DFT results

* Nb₃NiS₆(10-10) (space group P6₃22, No. 182), top layer a half-occupied layer of Nb₂S₄, then NiNb₂S₄: r2SCAN meta-GGA on-site magnetic moment μ of the outermost Ni atoms 0.79 Bohr magnetons
* CuCrP2Se6 (space group C2), (001) surface, ending in 3 Se over P: r²SCAN+rVV10 on-site magnetic moment μ of the outermost Cr atoms 2.92 Bohr magnetons
* Sm2Co5Ga2 (space group R-3m), (0001) surface, ending in half a plane of Co over Sm: r2SCAN meta-GGA (remark: 4f moments left out) on-site magnetic moment μ of the outermost Co atoms 2.00 Bohr magnetons
* BaNiO₈S₂(11-1) (space group C2/m, No. 12), top layer a half-occupied layer of BaO₂, then SO: r²SCAN+U on-site magnetic moment μ of the outermost Ni atoms 1.71 Bohr magnetons
* huebnerite MnO₄W(010), top layer 2 O, then Mn: r²SCAN+U on-site magnetic moment μ of the outermost Mn atoms 4.07 Bohr magnetons
* β-B₄Gd₂O₉(100), top layer O, then a half-occupied layer of B, O, Gd, O and 3 O: r2SCAN meta-GGA on-site magnetic moment μ of the outermost Gd atoms 6.84 Bohr magnetons
* Gd₂O₁₄S₂Te₂Zn(011) (space group P-1, No. 2), top layer O, then a half-occupied layer of S₂O₂, O, O and Gd: r2SCAN meta-GGA on-site magnetic moment μ of the outermost Gd atoms 6.84 Bohr magnetons
* GdRh₂(100) (space group Fd-3m, No. 227), top layer a half-occupied layer of Rh, then Gd: r2SCAN meta-GGA on-site magnetic moment μ of the outermost Gd atoms 7.09 Bohr magnetons
* stannite Cu₂MnS₄Sn(001), top layer a half-occupied layer of Cu, then 2 S: r2SCAN meta-GGA on-site magnetic moment μ of the outermost Mn atoms 4.17 Bohr magnetons
* MnO₂Rb(010) (space group P-1, No. 2), top layer Rb, then Rb and 3 O: r²SCAN+U on-site magnetic moment μ of the outermost Mn atoms 3.23 Bohr magnetons
* Gd₂GeO₅(001) (space group Pnma, No. 62), top layer O, then Gd: r2SCAN meta-GGA on-site magnetic moment μ of the outermost Gd atoms 6.80 Bohr magnetons
* O₄RhSr₂(001) (space group I4₁/acd, No. 142), top layer O, then Sr: r2SCAN meta-GGA on-site magnetic moment μ of the outermost Rh atoms 0.52 Bohr magnetons
* Mn₃Nd₂S₁₂Sb₄(-131) (space group P-1, No. 2), top layer S, then NdSb: r2SCAN meta-GGA (remark: 4f moments left out) on-site magnetic moment μ of the outermost Mn atoms 4.13 Bohr magnetons
* Ca₃Fe₃O₁₄SbSi₂(10-10) (space group P321, No. 150), top layer O, then Ca: r²SCAN+U on-site magnetic moment μ of the outermost Fe atoms 3.70 Bohr magnetons
* AlCo₂Fe(100) (space group P4/mmm, No. 123), top layer a half-occupied layer of Co, then FeAl: r2SCAN meta-GGA on-site magnetic moment μ of the outermost Co atoms 2.04 Bohr magnetons, on-site magnetic moment μ of the outermost Fe atoms 3.12 Bohr magnetons
* Co₃O₁₄P₄Sr(100) (space group P2₁/c, No. 14), top layer O (out of PO), then a half-occupied layer of Sr, P (out of PO) and O: r²SCAN+U on-site magnetic moment μ of the outermost Co atoms 2.56 Bohr magnetons
* BCo₄Y(10-11) (space group P6/mmm, No. 191), top layer a half-occupied layer of Y, then Co: r2SCAN meta-GGA on-site magnetic moment μ of the outermost Co atoms 1.90 Bohr magnetons
* Ba₇Ca₂Cr₂Mn₃O₂₀(001) (space group C2/m, No. 12), top layer O, then a half-occupied layer of Ba and Cr: r²SCAN+U on-site magnetic moment μ of the outermost Cr atoms 0.75 Bohr magnetons, on-site magnetic moment μ of the outermost Mn atoms 2.51 Bohr magnetons
* CuFNbO₃(001) (space group P-1, No. 2), top layer O, then O and Cu: r2SCAN meta-GGA on-site magnetic moment μ of the outermost Cu atoms 0.66 Bohr magnetons
* Fe₃Ir(100) (space group Fm-3m, No. 225), top layer a half-occupied layer of Fe, then FeIr: r2SCAN meta-GGA on-site magnetic moment μ of the outermost Fe atoms 3.23 Bohr magnetons, on-site magnetic moment μ of the outermost Ir atoms 0.91 Bohr magnetons
* Ca₂MnO₄(001) (space group I4₁/acd, No. 142), top layer O, then Ca: r²SCAN+U on-site magnetic moment μ of the outermost Mn atoms 2.51 Bohr magnetons
* F₄FeSn(101) (space group P-1, No. 2), top layer a half-occupied layer of Fe, then F: r²SCAN+U on-site magnetic moment μ of the outermost Fe atoms 3.40 Bohr magnetons
* B₂O₆SrV(100) (space group P-1, No. 2), top layer a half-occupied layer of O, then B, O, a half-occupied layer of O and SrV: r²SCAN+U on-site magnetic moment μ of the outermost V atoms 0.79 Bohr magnetons
* Cr₂O₃(0001) (space group R-3c, No. 167), top layer Cr, then 3 O: r²SCAN+U on-site magnetic moment μ of the outermost Cr atoms 2.17 Bohr magnetons